Simulation summary

compound & symmetry & system & method & remark & equilibrium Ea for diffusion via vacancies, from the ground-state site [eV] \\
\hline
hexagonal Ti & P63/mmc, No. 194 & Cd solute & optB86b-vdW on r2SCAN geometries & the same calculation in r2SCAN missed its lab check on differences between solutes; this route is in doubt & 2.62 \\